When the (111) face of magnesium gallium nitride (Mg6Ga2N) in Fm-3m (5.0 Å thick layer) is calculated with HSE06 (remark: doubtful), the WF is 3.96 eV.

When the (101) face of Pd-Au-Al compound PdAuAl4 in P4/mmm (13.7 Å thick layer) is calculated with r2SCAN, the WF is 4.39 eV.

We ran PBEsol on the (100) surface of Ag2Zn2Sn in P4/mbm (11.8 Å film) and found that its WF is 4.32 eV.

When the (110) face of Sc-Au-Zn compound ScAu2Zn in Fm-3m (4.6 Å thick layer) is calculated with r2SCAN+D3(BJ)-ATM, the WF is 4.15 eV.

We ran r2SCAN on the (101) surface of NbSn2 in I4/mcm (8.6 Å film) and found that its WF is 4.36 eV.

We ran r2SCAN on the (010) face of zirconium cobalt silicide (Zr2CoSi2) in C2/m (5.8 Å thick layer) and found that its WF is 4.06 eV.

We ran r2SCAN on the (110) surface of Zr3TiRh4 in P4/mmm (11.0 Å film) and found that its WF is 4.00 eV.

When the (010) face of yttrium iridium germanide (YIrGe) in Pnma (8.5 Å thick layer) is calculated with HISS, the WF is 3.69 eV.

We ran PBEsol on the (100) face of Ca-Ga-Al compound CaGa3Al in I4mm (8.6 Å thick layer) and found that its WF is 4.02 eV.

When the (11-20) face of uranium copper phosphide (UCu2P2) in P-3m1 (3.8 Å thick layer) is calculated with rev-vdW-DF2+SOC, the WF is 4.03 eV.

When the (11-20) face of hafnium zirconium boride (HfZrB4) in P6/mmm (4.7 Å thick layer) is calculated with PBEsol, the WF is 4.13 eV.

We ran r2SCAN on the (10-10) face of Ca-Au-Al compound CaAuAl in P-62m (18.5 Å thick layer) and found that its WF is 2.66 eV.

When the (010) face of Ca-Pd-Au compound Ca2PdAu in P2_1/m (8.9 Å thick layer) is calculated with MS0, the WF is 2.99 eV.

When the (100) face of Nb-Co compound NbCo5 in Cmmm (3.6 Å thick layer) is calculated with r2SCAN, the WF is 4.24 eV.

We ran r2SCAN+D3(BJ)-ATM on P substituting for Te (next to 2 V and 1 Zr) in a sheet of ZrV2Te6 (1 in 18) and found that its WF is 5.25 eV.

We ran HSE06 on a (100)-oriented film of hafnium tantalum silicide (Hf2TaSi2) (≈14-Å-thick layer with the outermost Hf substituted by Zr, indices in the ordered crystal's lattice basis) and found that its WF is 3.74 eV.

When the (110) surface of HfPdAgAl in F-43m (13.6 Å film) is calculated with HSE06, the WF is 4.21 eV.

We ran N12 on the (001) face of La-Ru-In compound LaRuIn4 in Pmma (22.2 Å thick layer) and found that its WF is 3.01 eV.

We ran PBEsol on the (10-11) face of Ir-Rh compound IrRh4 in R-3m (9.3 Å thick layer) and found that its WF is 5.02 eV.

We ran rVV10 on an atomically thin sheet of hafnium vanadium tin sulfide (HfV2SnS8) in Pm (1-layer) and found that its WF is 6.13 eV.

We ran HSE06 on the (101) face of Cr-Rh-Zn compound Cr2Rh3Zn in P4/mmm (5.7 Å thick layer) and found that its WF is 4.22 eV.

When a (100)-oriented film of Sc-Pt-Ga compound Sc2Pt2Ga (≈8-Å-thick layer with the outermost Ga substituted by Al, indices in the ordered crystal's lattice basis) is calculated with HSE06, the WF is 4.22 eV.

When the (001) surface of ZrNi2Ge3 in I4/mmm (11.9 Å film) is calculated with PBEsol, the WF is 5.18 eV.

We ran PBEsol on a (001)-oriented film of zirconium niobium carbide (Zr4NbC4) (≈9-Å-thick layer with the outermost C substituted by Ge, indices in the ordered crystal's lattice basis) and found that its WF is 4.47 eV.